Computed values

We ran optB88-vdW on SrRuRhAs2 (space group I-4m2, no. 119) and found that its formation energy is -0.74 eV per atom. We ran PBEsol on HfV2Al2In2 (space group Imm2, no. 44) and found that its longitudinal speed of sound in a polycrystal is 5.312 km/s, its transverse speed of sound in a polycrystal is 3.000 km/s and its elastic Debye temperature is 385.9 K. When TiGeO4 (space group I41/a) is calculated with B3PW91, the calculated band gap is 4.56 eV. We ran LDA on CdLa3Y2 (space group P4/mmm, no. 123) and found that its density of states within about 0.2 eV of the Fermi level is 1.399 states/eV per atom.